Simulation summary

reaction Ir(acac)(CO)2(g) + 3 HCOOH(g) → Ir(s) + 10 CO(g) + 13/2 H2(g), acac: acetylacetonate by rev-vdW-DF2 (remark: this method missed its lab check, putting depositions too far uphill) -> electronic reaction energy ΔE_r 11.88 eV, ΔG_rxn (200 °C, each gas at 1 bar) 1.67 eV, ΔG_rxn (300 °C, each gas at 1 bar) -0.06 eV, ΔG_rxn (400 °C, each gas at 1 bar) -1.81 eV
reaction NiCp(NO)(g) + 2 SiH4(g) → NiSi2(s) + 2 C2H2(g) + CO(g) + 3 H2(g) + NH3(g) by RPBE//rev-vdW-DF2 (remark: this method missed its lab check, putting depositions too far uphill) -> electronic reaction energy ΔE_r 1.24 eV, ΔG_rxn (200 °C, each gas at 1 bar) -1.57 eV, ΔG_rxn (300 °C, each gas at 1 bar) -2.12 eV, ΔG_rxn (400 °C, each gas at 1 bar) -2.69 eV
reaction Ru(dmpd)2(g) + 14 O2(g) → Ru(s) + 14 CO2(g) + 11 H2(g), dmpd: 2,4-dimethylpentadienyl by optB88-vdW//rev-vdW-DF2 (remark: this method missed its lab check, putting depositions too far uphill) -> electronic reaction energy ΔE_r -54.52 eV, ΔG_rxn (200 °C, each gas at 1 bar) -61.68 eV, ΔG_rxn (300 °C, each gas at 1 bar) -62.83 eV, ΔG_rxn (400 °C, each gas at 1 bar) -64.02 eV
reaction Ru(cymene)(chd)(g) → Ru(s) + 21/2 C(s) + 11/2 CH4(g), chd: 1,3-cyclohexadiene, cymene: p-cymene by RPBE//rev-vdW-DF2 (remark: this method missed its lab check, putting depositions too far uphill) -> electronic reaction energy ΔE_r -4.89 eV, ΔG_rxn (200 °C, each gas at 1 bar) -7.99 eV, ΔG_rxn (300 °C, each gas at 1 bar) -8.55 eV, ΔG_rxn (400 °C, each gas at 1 bar) -9.10 eV
reaction Co(iPr-amd)2(g) + 2 SiH3CH3(g) → CoSi2(s) + 2 CH3CCH(g) + 4 CH3CN(g) + 2 C2H4(g) + 9 H2(g), iPr-amd: N,N'-diisopropylacetamidinate by RPBE//rev-vdW-DF2 (remark: this method missed its lab check, putting depositions too far uphill) -> electronic reaction energy ΔE_r 8.40 eV, ΔG_rxn (200 °C, each gas at 1 bar) -3.12 eV, ΔG_rxn (300 °C, each gas at 1 bar) -5.11 eV, ΔG_rxn (400 °C, each gas at 1 bar) -7.11 eV
reaction 5 Rh(acac)(CO)2(g) + 3 SiHCl3(g) + 11/2 H2(g) → Rh5Si3(s) + 5 CH3CCH(g) + 5 CH2CO(g) + 10 CO(g) + 9 HCl(g) + 5 H2O(g), acac: acetylacetonate by r2SCAN+rVV10//rev-vdW-DF2 (remark: this method missed its lab check, putting depositions too far uphill) -> electronic reaction energy ΔE_r 24.66 eV, ΔG_rxn (200 °C, each gas at 1 bar) 7.90 eV, ΔG_rxn (300 °C, each gas at 1 bar) 4.68 eV, ΔG_rxn (400 °C, each gas at 1 bar) 1.50 eV
the reaction Rh(acac)3(g) + 3/2 SiH4(g) → Rh(s) + 3/2 SiH3OC(CH3)(CHC(CH3)(O))(g) + 3/2 Hacac(g), Hacac: acetylacetone (enol), acac: acetylacetonate by rev-vdW-DF2 (remark: this method missed its lab check, putting depositions too far uphill) -> electronic reaction energy ΔE_r -1.05 eV, ΔG_rxn (200 °C, each gas at 1 bar) -1.72 eV, ΔG_rxn (300 °C, each gas at 1 bar) -1.87 eV, ΔG_rxn (400 °C, each gas at 1 bar) -2.02 eV
reaction Al(CH3)3(g) + RuO4(g) → RuAl(s) + 3/2 C2H6(g) + 2 O2(g) by rev-vdW-DF2 (remark: this method missed its lab check, putting depositions too far uphill) -> electronic reaction energy ΔE_r 1.10 eV, ΔG_rxn (200 °C, each gas at 1 bar) 0.50 eV, ΔG_rxn (300 °C, each gas at 1 bar) 0.35 eV, ΔG_rxn (400 °C, each gas at 1 bar) 0.22 eV
reaction 7/2 NiSi(s) + SiH3N(CH3)2(g) → 7/4 Ni2Si(s) + 1/4 Si3N4(s) + 2 SiC(s) + 9/2 H2(g) by r2SCAN+rVV10//rev-vdW-DF2 (remark: not checked against measurements) -> electronic reaction energy ΔE_r -1.75 eV, ΔG_rxn (200 °C, each gas at 1 bar) -4.02 eV, ΔG_rxn (300 °C, each gas at 1 bar) -4.35 eV, ΔG_rxn (400 °C, each gas at 1 bar) -4.69 eV
reaction 13 Al(CH3CH(CH2)CH3)3(g) + 3 TiF4(g) → Ti3Al(s) + 12 Al(CH3CH(CH2)CH3)2F(g) + 15/2 CH3CH(CH3)CH3(g) + 15/2 CH3C(CH2)CH3(g) by RPBE//rev-vdW-DF2 (remark: this method missed its lab check, putting depositions too far uphill) -> electronic reaction energy ΔE_r -3.70 eV, ΔG_rxn (200 °C, each gas at 1 bar) -12.85 eV, ΔG_rxn (300 °C, each gas at 1 bar) -14.69 eV, ΔG_rxn (400 °C, each gas at 1 bar) -16.49 eV
reaction Ta((CH3)3CN)(N(CH3)2)3(g) + 2/3 Si3H8(g) → TaSi2(s) + CH3C(CH2)CH3(g) + 2 CH3NCH2(g) + 2 HCN(g) + 37/6 H2(g) by RPBE//rev-vdW-DF2 (remark: this method missed its lab check, putting depositions too far uphill) -> electronic reaction energy ΔE_r 5.31 eV, ΔG_rxn (200 °C, each gas at 1 bar) -1.92 eV, ΔG_rxn (300 °C, each gas at 1 bar) -3.18 eV, ΔG_rxn (400 °C, each gas at 1 bar) -4.45 eV
the reaction Ti(N(CH3)2)2Cl2(g) + 3 SiH2Cl2(g) → TiSi2(s) + 2 CH3NCH2(g) + SiCl2(g) + H2(g) + 6 HCl(g) by RPBE//rev-vdW-DF2 (remark: this method missed its lab check, putting depositions too far uphill) -> electronic reaction energy ΔE_r 8.22 eV, ΔG_rxn (200 °C, each gas at 1 bar) 4.00 eV, ΔG_rxn (300 °C, each gas at 1 bar) 3.22 eV, ΔG_rxn (400 °C, each gas at 1 bar) 2.44 eV